According to VASP (PBEsol with hybrid band edges), WS2 doped to 10^20.7 cm⁻³ with tantalum, grown at 800 °C in 10^−4 bar of hydrogen with the anion chemical potential a fraction 1 of the way from the anion-poor to the anion-rich limit, and subsequently annealed at 675 °C (remark: hydrogen from H2 or its compound with the anion, whichever gives it the lower chemical potential; an upper limit) has a log10 of the compensating charge per cm³ of 12.